Crystal; Symmetry; Case; Functional; Remark; Result
the reaction Ta(CH3)3* → Ta(CH3)2* + CH3* on N-terminated ε-TaN(10-11); -; -; optB88-vdW//rev-vdW-DF2; the same calculation in rev-vdW-DF2 missed its lab check; energy barrier for the surface reaction from the adsorbed initial state 0.25 eV
unsupported 8-cation-layer (101) slab cleaved from ferroelectric o-HfO₂ (Pca21); -; c as polar axis, peroxo groups on both surfaces from 3 additional O per 36 Å² on each; r2SCAN+rVV10; "not checked against measurements; it may have no barrier to the lower form; only metastable"; "⟨d_bond⟩ in cation layer 1 from the P+ face 2.103 Å; ⟨d_bond⟩ in cation layer 2 from the P+ face 2.119 Å; ⟨d_bond⟩ in cation layer 3 from the P+ face 2.119 Å; ⟨d_bond⟩ in cation layer 4 from the P+ face 2.121 Å; ⟨d_bond⟩ in cation layer 5 from the P+ face 2.114 Å; ⟨d_bond⟩ in cation layer 6 from the P+ face 2.131 Å"
wurtzite GaN; P6₃mc; native N interstitial, charge 0, spin 1/2, about Cs symmetry, nucleus: Ga with 4 N at 1.89 to 1.94 Å, 2.63 Å from the atom with the most spin, mean of 2 alike; r2SCAN on HSE06 geometries; -; "⁶⁹Ga quadrupolar coupling constant CQ 23.8 MHz; net spin within the atom's Voronoi cell 0.032 electrons"
cleavage of hydrogen from surface-bound CHNH₂, with CNH₂ and H both staying adsorbed, on tetragonal WSi₂(112) terminated by silicon; -; -; harmonic transition-state theory on r2SCAN+rVV10//rev-vdW-DF2; "the same calculation in rev-vdW-DF2 missed its lab check on barriers; the surface itself rearranges"; "log10 kf(200 °C) in s⁻¹ 3.3; log10 kf(300 °C) in s⁻¹ 5.1; log10 kf(400 °C) in s⁻¹ 6.3"
amorphous InGaZnO4; -; "O atom (bonded to 2 In and 1 Ga; 3.35 Å from the defect) at an O vacancy holding one H (charge -1; as H on metal; the missing O was bonded to 2 In, 1 Ga and 1 Zn; nearest metals In at 2.1 Å, Ga at 2.1 Å, Zn at 2.2 Å, In at 2.3 Å and Zn at 3.3 Å)"; DFT-r2SCAN; "such values missed their lab check; a learned potential made the glass; it may ionize in a larger cell; metals trap two of the electrons, and in HSE06 such forms are almost never as stable as charge +1"; "¹⁷O quadrupolar coupling constant C_Q 3.83 MHz; EFG asymmetry parameter η 0.79"
reaction Rh(acac)* → Rh* + acac* on Rh(211); -; acac: acetylacetonate; harmonic transition-state theory on optB88-vdW//rev-vdW-DF2; the same calculation in rev-vdW-DF2 missed its lab check on barriers; "log10 kf(200 °C) in s⁻¹ 7.9; log10 kf(300 °C) in s⁻¹ 8.8; log10 kf(400 °C) in s⁻¹ 9.4; log10 of the reverse rate constant in s⁻¹ at 300 °C, per site at unit coverages 8.5"
CCH₂CH₂CCCH₂CHC* → CCH₂CH₂CCCHCHC* + H* on Ir(111); -; -; harmonic transition-state theory on optB88-vdW//rev-vdW-DF2; the same calculation in rev-vdW-DF2 missed its lab check on barriers; "log10 kf(200 °C) in s⁻¹ 3.3; log10 kf(300 °C) in s⁻¹ 5.1; log10 kf(400 °C) in s⁻¹ 6.4; log10 of the reverse rate constant in s⁻¹ at 300 °C, per site at unit coverages 3.6"
(0001) surface of β-Si₃N₄ covered by 6.0 NH₂ and 6.0 NH per nm²; -; "reaction N-H* + Ru(EtCp)(dmpd) → N-Ru(EtCp)* + Hdmpd (first ligand exchange; dmpd = 2,4-dimethylpentadienyl), 1.50 nm² slab cell"; ωB97M-V//r2SCAN+rVV10; not checked against measurements; "reactant adsorption energy (negative if bound) -0.80 eV; ΔE_rxn from the separated reactants to the separated products 1.19 eV; energy change from the separated reactants to the separated products, at the energetically preferred site found 1.09 eV; E(adsorbed products) − E(separated reactants), before desorption 0.69 eV; desorption energy of the gaseous product 0.51 eV"
amorphous phase of As₂Se₃; -; reaction As-Se + H2O → As-OH + H-Se of one molecule with one As-Se bond, minimum encountered when sampling such bonds; r2SCAN on r2SCAN+rVV10 geometries; "barely checked against measurements; a learned potential made the glass; probably about 0.2 eV too low, to judge by coupled cluster on molecules; the molecule may have easier ways to react; includes a lasting rearrangement of the glass"; ΔE‡ (relative to the separated gas molecule and glass) 0.68 eV
an extra Rh atom in amorphous Al2O3; -; charge 0, mean over cells; DFT-r2SCAN; "not checked against measurements; a learned potential made the glass"; energy barrier to migrate 10 Å from the most stable site 2.56 eV
YF3(010); -; reaction Y* + F* + SiI4(g) → YI* + SiFI3(g) at a top Y atom (originally bonded to 8 F), 1.66 nm² cell; HSE06-D3(BJ)//r2SCAN+rVV10; not checked against measurements; ΔE_rxn for the ligand-uptake step -0.44 eV
an interstitial O2 molecule in amorphous In-Ga-Zn oxide (In:Ga:Zn = 1:3:6); -; at a site beside a void where it rests at charge 0 as a triplet O2 molecule, with O bonded to no metal, and O bonded to no metal; DFT-r2SCAN; "a learned potential made the glass; not checked against measurements, and a related check on crystals missed; one site in one model; includes a lasting rearrangement of the glass"; effective Hubbard correlation energy U of the defect -0.51 eV
gaseous BiH2(OH); -; -; PBE0-D3(BJ); -; "central-atom-to-ligand Bi-H distance 1.801 Å; central-atom-to-ligand Bi-O distance 2.073 Å; IAO atomic charge at the Bi centre 0.74 e; Q_Bader of the central Bi 1.21 e"
gas-phase reaction SbH2(tBu) → SbH + isobutane; -; -; PBE0-D3(BJ); -; "imaginary frequency of the transition state (absolute value) 1096 cm^-1; length of the Sb-H bond being cleaved at the first-order saddle point 1.740 Å; length of the Sb-C bond being cleaved at the first-order saddle point 2.538 Å; forming C-H bond length in the transition state 1.506 Å"
gaseous Hf(EtCp)(NMe2)3⁺; -; doublet, cation of: tris(dimethylamido)(ethylcyclopentadienyl)hafnium; ωB97X-D3(BJ); -; "minimum Hirshfeld spin population on a single dimethylamido ligand 0.01; highest dimethylamido-group spin population (Hirshfeld) 0.91"
gas-phase electron-impact dissociative ionization BF(OH) + e⁻ → F⁺ + B(OH) + 2e⁻; -; -; r2SCAN-D4//ωB97X-D3(BJ); not checked against measurements; thermochemical threshold at 0 K 22.96 eV